Computed values

According to HSEsol, the (110) surface plane of CaYPt2 (space group #225) (12.1 Å thick layer) (remark: doubtful) has a density of states within about 0.2 eV of the Fermi level of 0.506 states/eV per atom.

At the vdW-DF level, a Cl atom occupying an O lattice site in K4IrO4 (space group #12) (1 of 16 replaced) shows a net spin moment of the cell of 11 μB and a largest spin moment on one atom of 1.561 μB.

At the HSE06 level, Cu3Nb2O8 (space group #2) (remark: not the ground state) shows an elastic Debye temperature of 467.3 K.

At the PBEsol level, CuSnBiTe3 (space group #11) shows a shortest distance between two atoms of 2.496 Å.